We ran r²SCAN+rVV10 on Sr2CaIn2Bi4 (C2/m, #12) and found that its average QTAIM atomic volume of Sr is 22.0 Å^3, its average QTAIM atomic volume of Ca is 15.3 Å^3, its average QTAIM atomic volume of In is 27.4 Å^3 and its average QTAIM atomic volume of Bi is 45.4 Å^3.
When LaThN2I (P2_1/m, #11) is calculated with r²SCAN+rVV10, the shear elastic modulus is 16.4 GPa, the E is 44.6 GPa, the Poisson's ratio (μ) is 0.36, the ρ is 6.83 g/cm3, the hydrostatic bulk modulus is 48.7 GPa and the universal anisotropy index (5G_V/G_R + K_V/K_R − 6) is 46.
When Sr3Ca3Ru4O14 (P1, #1) is calculated with r²SCAN, the distance between the nearest ruthenium and oxygen atoms is 1.94 Å, the distance between the nearest calcium and oxygen atoms is 2.28 Å and the distance between the nearest strontium and oxygen atoms is 2.36 Å.
We ran r²SCAN on Sc8Fe2Pd (C2/m, #12) and found that its ħω_p is 1.33 eV, its RMS Fermi velocity is 1.47 ×10⁵ m/s, its product of electrical resistivity ρ and carrier mean free path λ is 43.8 ×10⁻¹⁶ Ω m², its minimum unscreened plasma frequency is 1.26 eV, its largest principal plasma frequency is 1.42 eV and its electrical resistivity times electron mean free path (ρ·λ) for transport along the best axis is 39.2 ×10⁻¹⁶ Ω m².
When K4UTa3O12 (Im-3m, #229) is calculated with r²SCAN+U, the cell volume per atom is 13.5 Å3/atom.
We ran r²SCAN on Li5MgAu6 (P2/m, #10) and found that its electronic density of states at the Fermi level N(E_F) is 0.24 per eV per atom.
When AlSeCl7 (P1) is calculated with r²SCAN+rVV10, the number of electrons in occupied 3p states per Al atom is 1.5, the number of electrons in occupied 4p states per Se atom is 2.9, the number of electrons in occupied 3p states per Cl atom is 5.3 and the occupied Cl 3p band centre relative to the VBM is -1.56 eV.
We ran r²SCAN+rVV10 on La2MgSb4 (P-4m2) and found that its electronic density of states at the Fermi level N(E_F) is 0.22 per eV per atom.